{"compound": "alpha-platinum dioxide", "space_group": "P63mc", "system": "sulfur-on-oxygen substitution (SO), Wyckoff position 2b (1/3, 2/3, 0.39), in equilibrium with the host's decomposition products", "method": "r2SCAN+rVV10 with HSE06 band edges", "formation energy with Fermi level in mid gap [eV]": 3.42}
{"compound": "CaSi2B2O8", "space_group": "Pnma", "system": "neutral Si vacancy, Si-rich", "method": "r²SCAN", "formation energy [eV]": 13.47}
{"compound": "tetragonal Cr3SnN", "space_group": "P-4m2", "system": "(110) face, outermost layer a half layer of Cr, subsurface CrSnN", "method": "r²SCAN", "surface energy [J/m2]": 1.34}
{"compound": "chalcopyrite silver indium selenide", "space_group": "I-42d", "system": "(110) face, outermost layer AgInSe2, subsurface AgInSe2, from the bulk band edges", "method": "r2SCAN+rVV10", "ionization potential [eV]": 5.60}
{"compound": "hexagonal Ti6Si2B", "space_group": "P-62m", "system": "dilute oxygen-on-boron substitution (OB)", "method": "r²SCAN", "remark": "with a chemical potential of -1.97 eV for the replaced atom", "heat of solution from its element [eV]": -4.67}
{"compound": "rhombohedral Sr3Nb2O8", "space_group": "R-3m", "system": "(01-15) face, outermost layer O, subsurface 2 O, from the bulk band edges", "method": "HSE", "electron affinity [eV]": 1.59}
{"compound": "orthorhombic TaNi2TeSe", "space_group": "Pnma", "system": "(001) face, outermost layer TeSe, subsurface 2 Ni", "method": "r2SCAN+rVV10", "surface energy [J/m2]": 0.20}
{"compound": "skutterudite rhodium triphosphide", "system": "(110) face, outermost layer P, subsurface 2 P", "method": "r²SCAN", "work function [eV]": 4.97}
{"compound": "monoclinic MgSnN", "space_group": "C2/m", "method": "r2SCAN+rVV10", "layer spacing in the crystal [Å]": 10.09, "shortest contact between layers [Å]": 3.89}
{"compound": "BaGa4O7", "space_group": "P63/m", "system": "neutral Ba vacancy, Ba-rich", "method": "r²SCAN", "unrelaxed formation energy [eV]": 11.32, "change of net moment [μB]": 2}
{"compound": "Ca3Al3NbSi2O14", "space_group": "P321", "system": "interstitial H, in the growth that favours it most", "method": "r2SCAN with HSE06 band edges", "formation energy with Fermi level at valence band top (charge +1) [eV]": -2.43, "formation energy with Fermi level at valence band top (charge 0) [eV]": 1.79, "formation energy with Fermi level at valence band top (charge -1) [eV]": 6.78}
{"compound": "orthorhombic SnGe3O8", "space_group": "Immm", "system": "(011) face, outermost layer 2 O, subsurface SnGe, from the bulk band edges", "method": "HSE", "electron affinity [eV]": 5.99}
{"compound": "GaAlTe3", "space_group": "Cc", "system": "Al vacancy, in the growth that favours it most", "method": "r2SCAN+rVV10 with HSE06 band edges", "remark": "further charges may be stable", "formation energy with Fermi level in mid gap [eV]": 0.96}
{"compound": "KBePO4", "space_group": "Pna21", "system": "O vacancy", "method": "HSE", "remark": "further charges may be stable; From another starting structure this defect rearranged the whole cell, so a lower form exists, its energies are upper limits, and its levels may be wrong", "transition level above valence band (+2/+1) [eV]": 1.78, "transition level below conduction band (+2/+1) [eV]": 5.42, "transition level above valence band (+1/0) [eV]": 2.77, "transition level below conduction band (+1/0) [eV]": 4.43}
{"compound": "monoclinic Ag2CdSnSeS3", "space_group": "Cm", "system": "antimony-on-tin substitution (SbSn)", "method": "r2SCAN+rVV10 with HSE06 band edges", "emission width at 300 K (hole capture at charge 0) [eV]": 0.30}
{"compound": "cubic Co2AlSi", "space_group": "Fm-3m", "system": "(110) face, outermost layer Co2AlSi, subsurface Co2AlSi", "method": "r²SCAN", "outer atoms move out from slab middle (Co) [Å]": -0.05, "outer atoms move out from slab middle (Al) [Å]": 0.15, "outer atoms move out from slab middle (Si) [Å]": -0.05}
{"compound": "LaPt2B2C", "space_group": "I4/mmm", "method": "r²SCAN", "volume [Å³/atom]": 13.5}
{"compound": "C4H7LiO2", "space_group": "P21/c", "method": "r2SCAN+rVV10", "layer spacing in the crystal [Å]": 11.57, "shortest contact between layers [Å]": 2.55}
{"compound": "tetragonal BaRu2P2", "space_group": "I4/mmm", "system": "(101) face, outermost layer P, subsurface Ru", "method": "r²SCAN", "work function [eV]": 4.21}
{"compound": "tetragonal copper indium telluride", "space_group": "I-42d", "system": "(110) face, outermost layer Te, subsurface CuIn", "method": "r2SCAN+rVV10", "outer atoms move out from slab middle (Te) [Å]": 0.01}
{"compound": "Mn0.5Fe0.5CoP", "space_group": "Pnma", "system": "random alloy", "method": "r²SCAN", "volume [Å³/atom]": 11.1}
{"compound": "monoclinic AgPtTeO6", "space_group": "C2/c", "system": "(112) face, outermost layer 2 O, subsurface 2 O and PtTe, from the bulk band edges", "method": "r²SCAN", "electron affinity [eV]": 6.53}
{"compound": "Pr2O2Te", "space_group": "I4/mmm", "system": "Zr on Pr's site, in the growth that favours it most", "method": "r2SCAN with HSE06 band edges", "remark": "further charges may be stable", "formation energy with Fermi level at valence band top (charge +1) [eV]": -1.05, "formation energy with Fermi level at valence band top (charge 0) [eV]": 0.56}
{"compound": "monoclinic Y7ScO12", "space_group": "C2/c", "system": "(21-1) face, outermost layer 3 O, subsurface 2 O, from the bulk band edges", "method": "r²SCAN", "electron affinity [eV]": 1.65}
{"compound": "orthorhombic antimony(III) oxide", "space_group": "Pccn", "system": "chlorine-on-oxygen substitution (ClO), reduced coordinates (0.15, 0.06, 0.86), position 8e", "method": "r2SCAN with HSE06 band edges", "unpaired electrons (charge +1)": 0.00, "unpaired electrons (charge 0)": 1, "unpaired electrons (charge -1)": 0.00}
{"compound": "low quartz (silica)", "system": "arsenic-magnesium pair (AsSi–MgSi)", "method": "r²SCAN", "remark": "As_Si–Mg_Si(-3) has rearranged away from the named sites; the host may rearrange around As_Si–Mg_Si(-3); As_Si–Mg_Si(-3) may not be converged", "metastable transition level above valence band (-2/-3) [eV]": 5.44}
{"compound": "BeZnGe2As4", "space_group": "I-4", "system": "Ge vacancy, site 2b at 0 0 0.5", "method": "r2SCAN with HSE06 band edges", "remark": "further charges may be stable", "transition level above valence band (0/-3) [eV]": 1.14, "transition level below conduction band (0/-3) [eV]": 0.17}
{"compound": "monoclinic HfPdGe", "space_group": "P21/m", "system": "(100) face, outermost layer Hf, subsurface Pd", "method": "r²SCAN", "surface energy [J/m2]": 2.19}
{"compound": "ScInGa2", "space_group": "P4/mmm", "system": "(111) surface, ending in ScInGa2 over ScInGa2", "method": "r²SCAN", "work function [eV]": 4.19}
{"compound": "alpha-tin monoselenide", "system": "selenium antisite on the tin site (SeSn), growth conditions most conducive to defect formation", "method": "r2SCAN+rVV10 with HSE06 band edges", "remark": "further charges may be stable", "formation energy with Fermi level at valence band top (charge 0) [eV]": 1.66}
{"compound": "AgIn(Se0.375S0.625)2", "space_group": "I-42d", "system": "chemically disordered alloy", "method": "r2SCAN+rVV10", "mixing energy [meV/atom]": 2.2, "interaction parameter [eV per shared site]": 0.019, "density [g/cm³]": 5.26, "volume above Vegard's law [%]": -0.3}
{"compound": "orthorhombic Y3Si2O8Cl", "space_group": "Pnma", "system": "(010) face, outermost layer a half layer of YCl, subsurface O, from the bulk band edges", "method": "HSE", "electron affinity [eV]": 0.79}